| Formula | System | Functional | Remark | Result |
|---|---|---|---|---|
| interstitial H in amorphous InGaZnO4 of low density (4.75 g/cm³) | 32 sampled sites that can trap electrons, Fermi level at the conduction band minimum | hybrid DFT (HSE06) | a learned potential made the glass | percentage of sites favoring the +1 charge state energetically 91 %; percentage of sites favoring the -1 charge state energetically 9 % |
| one Ne atom on free-standing graphene with a divacancy whose 4 rim atoms are replaced by O | physisorbed | r2SCAN+rVV10 | - | total spin magnetic moment 0.00 μB |